DFT results

At the PBEsol+D3(BJ)+SOC level, InGaAl2P2Sb2 [P2] shows an E_f of -0.14 eV atom⁻¹.